First-principles data

formula	symmetry	case	theory	remark	result
unsupported 8-cation-layer (011) slab cleaved from ferroelectric o-Hf₀.₅Zr₀.₅O₂ (Pca21)	-	[001] polar axis, layer-by-layer Hf/Zr ordering, biaxial strain ε = -3%, adsorbate-free	r²SCAN+rVV10	not checked against measurements; it may have no barrier to the lower form; only metastable	CN_eff (cation layer 1 from the polarization's positive face) 4.6; CN_eff (cation layer 2 from the polarization's positive face) 5.9; CN_eff (cation layer 3 from the polarization's positive face) 6.2; CN_eff (cation layer 4 from the polarization's positive face) 6.6; CN_eff (cation layer 5 from the polarization's positive face) 6.6; CN_eff (cation layer 6 from the polarization's positive face) 6.7
α-cristobalite SiO₂(101) slab with 4.9 single Si–OH groups per square nanometer of surface	-	reaction O-BCl(OH)* + H2O → O-B(OH)2* + HCl (co-reactant's ligand exchange; following O-H* + BCl3 → O-BCl2* + HCl and then O-BCl2* + H2O → O-BCl(OH)* + HCl; the grafted B is bonded to one O of the surface), slab area 1.63 nm² per cell	transition-state theory on HSE06-D3(BJ)//r²SCAN+rVV10 with a ωB97M-V cluster correction	r2SCAN+rVV10 missed its lab check on barriers	log_10 k(300 °C) for barrier crossing by the adsorbed reactant (k in s⁻¹) 7.9; log_10 k(400 °C) for barrier crossing by the adsorbed reactant (k in s⁻¹) 8.5
o-hafnium dioxide	Pca2₁	tungsten-on-hafnium substitution, charge -1, spin 3/2, about C1 symmetry, nucleus: Hf with 7 O at 2.05 to 2.22 Å, 3.4 Å from the atom with the most spin	PBEsol on HSE06 geometries	hardly checked against measurements for such a metal; the electron may be partly the host's own; the isotropic part lacks core polarization	Hf-177 isotropic HFCC 11.0 MHz; ¹⁷⁷Hf anisotropic hyperfine parameter b (A∥ = a + 2b) -0.24 MHz
β-Si₃N₄(10-10) with 4.5 NH₂ per nm² and 4.5 NH per nm², after exchanging 0.8 NH₂ per nm² for Cl	-	1.32 nm^2 surface supercell	r²SCAN+rVV10	-	number of broken back bonds per cell 0